First-principles data

Within r2SCAN+D3(BJ), AuAsTe (C2/m, monoclinic) is found to have a DOS within ~0.2 eV of E_F of 0.250 states/eV per atom.
An atomically thin sheet of TaMoS3Te (P2/m, monoclinic) (2-layer) was studied in r2SCAN+SOC, where its DOS within ~0.2 eV of E_F equals 0.477 states/eV per atom.
ScTi4In5(101) (P4/mmm, tetragonal) (t_film = 11.9 Å) was studied in DFT (PBEsol) (remark: doubtful), where its DOS within ~0.2 eV of E_F equals 0.877 states/eV per atom, its spin polarization near the Fermi level equals 14.13 % and its largest atomic spin magnetic moment equals 0.992 μ_B.
A (110) film of PdAl2 (about 15 Å thick) was studied in DFT (PBEsol), where its DOS within ~0.2 eV of E_F equals 0.406 states/eV per atom.
Within BEEF-vdW, Sc2Hf3N4 (P-3m1, trigonal) is found to have a DOS within ~0.2 eV of E_F of 0.332 states/eV per atom.
NbAu2Ag(11-20) (R3m, rhombohedral) (t_film = 7.3 Å) was studied in DFT (PBEsol), where its DOS within ~0.2 eV of E_F equals 0.527 states/eV per atom.
Au8In (C2/m, monoclinic) was studied in DFT (r2SCAN) (remark: doubtful), where its DOS within ~0.2 eV of E_F equals 0.286 states/eV per atom.
Within r2SCAN+rVV10, the (010) surface of Sc2ZrNiAu2Al3 (Amm2) (6.2 Å film) is found to have a DOS within ~0.2 eV of E_F of 0.902 states/eV per atom.
ScZrTi2P2 (I4mm, tetragonal) was studied in hybrid DFT (HSE06), where its DOS within ~0.2 eV of E_F equals 0.497 states/eV per atom.
HfPdAgAl(110) (F-43m, cubic) (t_film = 9.1 Å) was studied in optB86b-vdW, where its DOS within ~0.2 eV of E_F equals 0.598 states/eV per atom.
AuCu2Zn (I4/mmm, tetragonal) was studied in DFT-LDA, where its DOS within ~0.2 eV of E_F equals 0.272 states/eV per atom and its Fermi velocity averaged over the Fermi surface equals 12.31 10⁵ m/s.
Rh3Si (I4/mcm, tetragonal) was studied in hybrid DFT (HSE06), where its DOS within ~0.2 eV of E_F equals 0.612 states/eV per atom.